Calculations on a (001)-oriented surface of Ta6 Ti1 W5 (Immm, orthorhombic) (film 13.6 angstroms in thickness) with DFT-r2SCAN yield a density of states within about 0.2 eV of the Fermi level of 0.923 states/eV per atom.
With WC, we obtain for the (010) surface of Au2Ag3 (Immm) (8.2 Å film) (remark: doubtful) a density of states within about 0.2 eV of the Fermi level of 0.265 states/eV per atom.
With r2SCAN+D3(BJ), we obtain for a (100)-oriented surface of Al3 Pd1 (Pnma, orthorhombic) (film 6.7 angstroms in thickness) a density of states within about 0.2 eV of the Fermi level of 0.175 states/eV per atom.
With DFT-r2SCAN, we obtain for a (010)-oriented surface of Ni2 Se1 Te2 (P$\bar{1}$, triclinic) (film 10.6 angstroms in thickness) a density of states within about 0.2 eV of the Fermi level of 0.693 states/eV per atom.
Calculations on a (0001)-cut slab of Co1 Pd1 (film thickness ~8 Å, {111}-oriented with respect to the parent cubic axes) with PBEsol+SOC yield a density of states within about 0.2 eV of the Fermi level of 1.056 states/eV per atom, a largest spin moment on one atom of 1.833 μB and a largest orbital moment on one atom, in size of 0.114 μB.
Calculations on a (0001) film of Pt3Zn2 (about 11 Å thick ({111} on the underlying cubic axes)) with SCAN+rVV10 yield a density of states within about 0.2 eV of the Fermi level of 0.457 states/eV per atom.
Calculations on a (11$\bar{2}$0)-oriented surface of Au2 Bi1 Cu2 Sn3 (P3m1, trigonal) (film 6.4 angstroms in thickness) with DFT-r2SCAN (remark: doubtful) yield a density of states within about 0.2 eV of the Fermi level of 0.434 states/eV per atom.
With optB88-vdW, we obtain for the (10-10) surface of Sc2Ni3Zn (P63/mmc) (4.3 Å film) a density of states within about 0.2 eV of the Fermi level of 0.693 states/eV per atom.
With DFT-PBEsol, we obtain for a (110)-oriented surface of Co6 Cu1 Ni3 (Amm2, orthorhombic) (film 7.6 angstroms in thickness) a density of states within about 0.2 eV of the Fermi level of 1.139 states/eV per atom, a spin polarisation near the Fermi level of -66.87 % and a largest spin moment on one atom of 1.908 μB.
Calculations on P1 S4 Sc5 (Immm, orthorhombic) with DFT-r2SCAN yield a density of states within about 0.2 eV of the Fermi level of 0.462 states/eV per atom.
Calculations on the (110) surface of BaMg3 (Fm-3m) (5.5 Å film) with vdW-DF-cx (remark: doubtful) yield a density of states within about 0.2 eV of the Fermi level of 1.007 states/eV per atom.
With r2SCAN+SOC, we obtain for Mg4Rh2PtAu (R-3m) a density of states within about 0.2 eV of the Fermi level of 0.153 states/eV per atom.
With HISS+SOC, we obtain for the (11-20) surface of SrAu2AgZn2 (P-3m1) (8.9 Å film) (remark: doubtful) a density of states within about 0.2 eV of the Fermi level of 0.387 states/eV per atom.
With DFT-PBEsol, we obtain for the (100) surface of Pt3Ni (I4/mmm) (5.7 Å film) a density of states within about 0.2 eV of the Fermi level of 1.596 states/eV per atom, a spin polarisation near the Fermi level of -35.26 % and a largest spin moment on one atom of 0.855 μB.
With r2SCAN+rVV10, we obtain for a (110)-oriented surface of Mn1 Ni2 Zn1 (Fm$\bar{3}$m, cubic) (film 6.0 angstroms in thickness) a density of states within about 0.2 eV of the Fermi level of 0.497 states/eV per atom and a largest spin moment on one atom of 4.016 μB.
Calculations on the (001) surface of ZrPtGa2 (Pnma) (9.8 Å film) with vdW-DF3-opt2 yield a density of states within about 0.2 eV of the Fermi level of 0.593 states/eV per atom.